compound  symmetry  case  functional  remark  result
PtPd2In  P4/mmm  -  DFT-PBEsol  -  Θ_D (elastic) 274.6 K
Ba3FeSn2O9  P-3m1  -0.8% uniaxial strain along [11-20]  DFT (r2SCAN)  -  mean atomic volume 13.5 A^3/atom
C6H10O3  P3_2  at 6 GPa  r²SCAN+D3(BJ)  without LO-TO splitting  maximum zone-center phonon frequency (no LO-TO splitting) 3353 cm-1
Pd5RhCo10  C222  -  PET-OMat-S (machine-learned potential)  without LO-TO splitting  maximum zone-center phonon frequency (no LO-TO splitting) 254 cm-1